Calculations on Ru2PuCa2 [C2/c] with r²SCAN yield an elongation ratio of the Wulff shape of 1.26, a flatness of the equilibrium crystal habit of 1.04, a dominant facet family's share of the equilibrium crystal shape (ECS) area of 14.3 %, a weighted surface energy of the Wulff shape of 0.97 J m-2, an E_f of a 5 nm nanoparticle of 0.036 eV per atom and a sphericity of the Wulff shape of 0.95.
Calculations on double perovskite TaYSr2O6 with r²SCAN yield an elongation ratio of the Wulff shape of 1.01, a flatness of the equilibrium crystal habit of 1.016, a dominant facet family's share of the equilibrium crystal shape (ECS) area of 23 %, a weighted surface energy of the Wulff shape of 1.25 J m-2, an E_f of a 5 nm nanoparticle of -3.329 eV per atom and a sphericity of the Wulff shape of 0.94.
With r²SCAN, we obtain for Pd4Si [Cmmm] an elongation ratio of the Wulff shape of 1.05, a flatness of the equilibrium crystal habit of 1.085, a dominant facet family's share of the equilibrium crystal shape (ECS) area of 27 %, a weighted surface energy of the Wulff shape of 1.51 J m-2, an E_f of a 5 nm nanoparticle of -0.293 eV per atom and a sphericity of the Wulff shape of 0.95.
Calculations on Mo2VTaB4 [Amm2] with r²SCAN yield an elongation ratio of the Wulff shape of 1.06, a flatness of the equilibrium crystal habit of 1.01, a dominant facet family's share of the equilibrium crystal shape (ECS) area of 51 %, a weighted surface energy of the Wulff shape of 3.165 J m-2, an E_f of a 5 nm nanoparticle of -0.453 eV per atom and a sphericity of the Wulff shape of 0.94.
With r²SCAN, we obtain for beta-V2Cu2O7 an elongation ratio of the Wulff shape of 1.1, a flatness of the equilibrium crystal habit of 1.179, a dominant facet family's share of the equilibrium crystal shape (ECS) area of 29 %, a weighted surface energy of the Wulff shape of 0.58 J m-2, an E_f of a 5 nm nanoparticle of -1.825 eV per atom and a sphericity of the Wulff shape of 0.92.
With r²SCAN, we obtain for Hf2YB6 [P6/mmm] an elongation ratio of the Wulff shape of 1.07, a flatness of the equilibrium crystal habit of 1, a weighted surface energy of the Wulff shape of 2.69 J m-2, an E_f of a 5 nm nanoparticle of -0.671 eV per atom and a sphericity of the Wulff shape of 0.94.
With r2SCAN+U, we obtain for beta-Ni2As2O7 an elongation ratio of the Wulff shape of 1.337, a flatness of the equilibrium crystal habit of 1.11, a dominant facet family's share of the equilibrium crystal shape (ECS) area of 42 %, a weighted surface energy of the Wulff shape of 0.77 J m-2, an E_f of a 5 nm nanoparticle of -1.307 eV per atom and a sphericity of the Wulff shape of 0.91.
With r2SCAN+rVV10, we obtain for Bi2MnEr6 [P-62m] an elongation ratio of the Wulff shape of 1.2, a flatness of the equilibrium crystal habit of 1, a dominant facet family's share of the equilibrium crystal shape (ECS) area of 38 %, a weighted surface energy of the Wulff shape of 1.19 J m-2, an E_f of a 5 nm nanoparticle of -0.309 eV per atom and a sphericity of the Wulff shape of 0.95.
Calculations on mitrofanovite Pt3Te4 [R-3m] with r2SCAN+rVV10 yield an elongation ratio of the Wulff shape of 1, a flatness of the equilibrium crystal habit of 2.82, a dominant facet family's share of the equilibrium crystal shape (ECS) area of 51 %, a weighted surface energy of the Wulff shape of 0.61 J m-2, an E_f of a 5 nm nanoparticle of -0.269 eV per atom and a sphericity of the Wulff shape of 0.78.
With r2SCAN+rVV10, we obtain for GeO [P212121] an elongation ratio of the Wulff shape of 1.194, a flatness of the equilibrium crystal habit of 1.08, a dominant facet family's share of the equilibrium crystal shape (ECS) area of 32 %, a weighted surface energy of the Wulff shape of 0.50 J m-2, an E_f of a 5 nm nanoparticle of -1.155 eV per atom and a sphericity of the Wulff shape of 0.93.
Calculations on ZrScN2 [P4/mmm] with r²SCAN yield an elongation ratio of the Wulff shape of 1.04, a flatness of the equilibrium crystal habit of 1, a dominant facet family's share of the equilibrium crystal shape (ECS) area of 68 %, a weighted surface energy of the Wulff shape of 1.516 J m-2, an E_f of a 5 nm nanoparticle of -1.941 eV per atom and a sphericity of the Wulff shape of 0.81.
With r2SCAN+D4, we obtain for ZrSeS [P3m1] an elongation ratio of the Wulff shape of 1 and an E_f of a 5 nm nanoparticle of -1.609 eV per atom.
Calculations on Nb3SbTe3 [P63/m] with r2SCAN+rVV10 yield an elongation ratio of the Wulff shape of 1.11, a flatness of the equilibrium crystal habit of 1, a weighted surface energy of the Wulff shape of 0.854 J m-2, an E_f of a 5 nm nanoparticle of -0.328 eV per atom and a sphericity of the Wulff shape of 0.94.
With r²SCAN, we obtain for Ho3ScO6 [R-3] an elongation ratio of the Wulff shape of 1, a flatness of the equilibrium crystal habit of 1.06, a dominant facet family's share of the equilibrium crystal shape (ECS) area of 26 %, a weighted surface energy of the Wulff shape of 1.47 J m-2, an E_f of a 5 nm nanoparticle of -3.767 eV per atom and a sphericity of the Wulff shape of 0.94.
Calculations on Hf3Te2 [I4/mmm] with r2SCAN+D4 yield an elongation ratio of the Wulff shape of 1, a flatness of the equilibrium crystal habit of 6.11, a dominant facet family's share of the equilibrium crystal shape (ECS) area of 74 %, a weighted surface energy of the Wulff shape of 0.39 J m-2, an E_f of a 5 nm nanoparticle of -0.575 eV per atom and a sphericity of the Wulff shape of 0.57.
With r2SCAN+rVV10, we obtain for TaSe [R-3m] an elongation ratio of the Wulff shape of 1, a flatness of the equilibrium crystal habit of 4.13, a dominant facet family's share of the equilibrium crystal shape (ECS) area of 69 %, a weighted surface energy of the Wulff shape of 0.43 J m-2, an E_f of a 5 nm nanoparticle of -0.587 eV per atom and a sphericity of the Wulff shape of 0.67.